With GGA-PBE, we obtain for a S-on-As substitution in Al₃N₂As [Cm] (1/5 substitution) a near-Fermi-level density of states (DOS, window half-width ≈ 0.4 eV) of 0.089 states/eV per atom.